1. Ni2Co2Ir4Al5Sc3 [Pm, no. 6]: DFT-r2SCAN formation energy -0.8 eV atom⁻¹
2. Pd4IrMg5 [P4/mmm, no. 123]: DFT-HSE06 (remark: doubtful: it includes the strain energy of another functional's geometry) formation energy -0.8 eV atom⁻¹
3. Ga6As3P2Sb [Cm, no. 8]: DFT-HSE06 formation energy -0.3 eV atom⁻¹
4. Sn2Sc8Se3S3 [C2/m, no. 12]: DFT-PBEsol formation energy -1.5 eV atom⁻¹
5. Ga6PAs5 [C2, no. 5]: PBEsol+D3(BJ) (remark: doubtful: it includes the strain energy of another functional's geometry) formation energy -0.3 eV atom⁻¹
6. Ga6ZnMg5 [Immm, no. 71]: DFT-HSE06 (remark: doubtful: it includes the strain energy of another functional's geometry) formation energy -0.1 eV atom⁻¹
7. ordered Sr0.75Ca0.25Ag2 [C2, no. 5]: PET-OMAD-S (machine-learned potential) formation energy -0.3 eV atom⁻¹
8. Ge2Si [C2, no. 5]: DFT (LDA) (remark: doubtful: it includes the strain energy of another functional's geometry) formation energy 0.2 eV atom⁻¹
9. In3PtPd2Ti3 [P-62m, no. 189]: AM05 (remark: doubtful: it includes the strain energy of another functional's geometry) formation energy -0.5 eV atom⁻¹
10. CrCo5Al4 [P4/mmm]: PET-OMat-S (machine-learned potential) formation energy -0.5 eV atom⁻¹
11. AlB2N2P [P3m1, no. 156]: DFT (LDA) (remark: doubtful: it includes the strain energy of another functional's geometry) formation energy -0.7 eV atom⁻¹
12. HfSc5Ru8In2 [P2/m]: DFT-r2SCAN formation energy -0.5 eV atom⁻¹